LiMgZrF6 (space group P312) was studied in r2SCAN, where its maximum local magnetic moment equals 0.44 Bohr magnetons, its saturation magnetization equals 0.00 T and its energetic preference for ferromagnetism over the lowest-lying alternative ordering equals -13.2 meV per magnetic atom.

Within r2SCAN, MnNi2As (space group Fm-3m) is found to have a maximum local magnetic moment of 3.76 Bohr magnetons, a saturation magnetization of 1.05 T, an unsigned degree of spin polarisation at EF of 19 % and an energetic preference for ferromagnetism over the lowest-lying alternative ordering of 62 meV per magnetic atom.